Calculated properties

According to r2SCAN, tetragonal Hf4NbC4 in I4/m, tetragonal has a Hf–C nearest-neighbor distance of 2.20 Å and a Nb–C nearest-neighbor distance of 2.25 Å.
According to r2SCAN, F_i-F_i in gallium(III) nitride (remark: the host may rearrange around F_i–F_i(+1); the host may rearrange around F_i–F_i(0)) has a metastable (0/+) donor level above the valence band of 1.48 eV.
According to r²SCAN+rVV10, a (11-20)-oriented surface of trigonal ordered ZnTe0.5Se0.5 in P3m1, trigonal (terminated by Zn2TeSe over Zn2TeSe) has a surface energy σ of 0.37 J m-2.
At the r²SCAN+rVV10 level, a randomly mixed alloy of MoxHf1−xSe2 (x = 0.65) in R3m, rhombohedral shows an enthalpy of formation of -0.89 eV per atom.
According to HSE06, a (001)-oriented surface of monoclinic BiIn2GaS6 in P21/m, monoclinic (terminated by S over S and Bi, from the bulk band edges) has an ionization potential of 6.63 eV.
According to r2SCAN, a (001)-oriented surface of tetragonal Fe3NiAl4 in P4/mmm, tetragonal (terminated by Al over Fe, Al and Ni) has a vacuum work function of 4.46 eV.
According to r2SCAN, a (01-1)-oriented surface of calcium metagermanate wollastonite (terminated by O over 2 O, from the bulk band edges) has an electron affinity (EA) of 3.15 eV.
According to r2SCAN, a (130)-oriented surface of orthorhombic BaLaCuO3 in Cmcm, orthorhombic (terminated by O over CuO2, from the bulk band edges) has an ionization potential of 3.77 eV.
According to r²SCAN+rVV10, the (100) surface of ZnCr2Te4 in Fd-3m (ending in 2 Te over 2 Cr and, on the other side, ending in Zn over 2 Te) has a surface energy γ̄ (mean of top and bottom surfaces) of 0.66 J m-2 and an average of the principal surface stresses (mean of both faces, tension positive) of 0.4 N/m.
At the r2SCAN level, the (010) surface of Ca2MgWO6 in P21/c (ending in O over O, from the bulk band edges) shows an ionization potential of 7.31 eV.
At the r2SCAN level, a (101)-oriented surface of tetragonal YB2C2 in P4/mbm, tetragonal (terminated by BC over BC) shows a vacuum work function of 3.99 eV.
At the r2SCAN level, the (010) surface of Mg2ZnS3 in Cc (ending in MgZnS2 over Mg2S2, from the bulk band edges) shows an electron affinity (EA) of 3.06 eV.